DFT results

α-Li₃BN₂, ion: Li, by: vacancy, directions: 1; a learned potential (on structures that it relaxed and DFT didn't); Li vacancy migration barrier along the lowest-energy path (machine-learning potential): 0.41 eV